Computed values

[r²SCAN] BaZnF₄ in Cmc2₁, #36: isotropic Poisson's ratio = 0.308, elastic constant C11 = 140 GPa, elastic constant C12 = 44.5 GPa, elastic constant C13 = 68.0 GPa, elastic constant C33 = 85.6 GPa, elastic constant C66 = 29.6 GPa